Simulation summary

Task: estimate the HISS result for SnAgHf4N2 in No. 187.
Answer: density of states within about 0.2 eV of the Fermi energy 0.299 states/eV per atom

Q: What does r2SCAN give for IrTaGe in No. 187?
A: The density of states within about 0.2 eV of the Fermi energy is 0.233 states/eV per atom, the ħω_p (directional average) is 3.642 eV, the Drude plasma frequency for light polarized in the basal plane is 3.836 eV, the Drude plasma frequency for light polarized along c is 3.218 eV, the directionally averaged resistivity–mean free path product is 23.67 10⁻¹⁶ Ω m² and the ρλ figure of merit for basal-plane transport is 22.58 10⁻¹⁶ Ω m².

Q: What does r2SCAN give for AgAuPtY in No. 119 (ε_[001] = +1%, uniaxial)?
A: The density of states within about 0.2 eV of the Fermi energy is 0.436 states/eV per atom, the avg. Fermi velocity vF is 5.281 10⁵ m/s, the strain-induced change in total energy is 0.215 meV atom⁻¹ and the axial stress under uniaxial loading (tensile positive) is 0.663 GPa.

Q: What does r2SCAN give for A15 NiV3?
A: The density of states within about 0.2 eV of the Fermi energy is 1.373 states/eV per atom, the VRH shear modulus G is 103.1 GPa, the VRH-averaged elastic modulus E is 266.8 GPa, the single-crystal elastic constant C11 is 404.2 GPa, the single-crystal elastic constant C12 is 120.8 GPa and the single-crystal elastic constant C44 is 83.19 GPa.

Task: estimate the mBEEF result for ScYCTe in No. 186 (in the YScCSe lattice).
Answer: density of states within about 0.2 eV of the Fermi energy 0.118 states/eV per atom

Task: estimate the r2SCAN result for Sn2Mg in No. 12.
Answer: density of states within about 0.2 eV of the Fermi energy 0.494 states/eV per atom, avg. Fermi velocity vF 11.21 10⁵ m/s, ħω_p (directional average) 9.463 eV and directionally averaged resistivity–mean free path product 7.636 10⁻¹⁶ Ω m²

Q: What does optPBE-vdW give for MoTaN2 in No. 25?
A: The density of states within about 0.2 eV of the Fermi energy is 0.407 states/eV per atom, the avg. Fermi velocity vF is 4.239 10⁵ m/s, the ħω_p (directional average) is 4.537 eV and the directionally averaged resistivity–mean free path product is 11.61 10⁻¹⁶ Ω m².

Task: estimate the LAK result for Ru7Pd in Im-3m.
Answer: density of states within about 0.2 eV of the Fermi energy 2.023 states/eV per atom